Formula  Space group  Method  Result
F<sub>2</sub>I<sub>2</sub>Nb  Immm, #71  r²SCAN+rVV10  E above hull 0.0 meV per atom; cohesion energy 4.23 eV/atom; crystallographic density D<sub>x</sub> 4.99 g/cm3; formation enthalpy with spin-orbit coupling -1.933 eV/atom
Cs<sub>2</sub>I<sub>5</sub>In  I4mm, #107  r²SCAN + SOC  valence-band spin splitting 110 meV; linear-in-k valence-band spin-splitting parameter 0.58 eV Å; SOC-induced conduction-band spin splitting 0.00 meV; spin-splitting coefficient α<sub>CB</sub> 0.09 eV Å
uranyl selenate  P2<sub>1</sub>/c, #14  r²SCAN  mean U Bader volume 14.5 Å3; mean Se Bader volume 8.1 Å3; mean O Bader volume 16.6 Å3
Ag<sub>2</sub>CaLa  Fm-3m, #225  r²SCAN  unscreened plasma frequency 4.37 eV; RMS Fermi velocity 4.92 ×10⁵ m/s; ρλ 13.6 ×10⁻¹⁶ Ω m²
AlCa<sub>5</sub>  Pnma, #62  r²SCAN  ΔH<sub>f</sub> -0.1 eV/atom
AuGa<sub>2</sub>Mg<sub>2</sub>  C2/m, #12  r²SCAN  unscreened plasma frequency 6.00 eV; RMS Fermi velocity 9.45 ×10⁵ m/s; ρλ 13.7 ×10⁻¹⁶ Ω m²; minimum unscreened plasma frequency 4.37 eV; maximum plasma frequency 6.85 eV; electrical resistivity times electron mean free path (ρ·λ) for transport along the best axis 11.0 ×10⁻¹⁶ Ω m²
Br<sub>4</sub>HgMn  R-3m, #166  HSE06  calculated band gap E<sub>g</sub> 3.1 eV
bismuth thiobromide  Pnma, #62  r²SCAN+rVV10  magnitude of the S quadrupole coupling constant 6.46 MHz; highest ν<sub>NQR</sub>(S) 3.29 MHz; electric field gradient V<sub>zz</sub> at Br 9.91 ×10²¹ V/m²; quadrupole asymmetry parameter for bromine 0.99; magnitude of the Br quadrupole coupling constant 74.0 MHz; highest ν<sub>NQR</sub>(Br) 42.6 MHz